DFT results

tetragonal Mo2PrSi2C (space group No. 123) by linear response in r2SCAN => electron-phonon coupling constant λ 0.76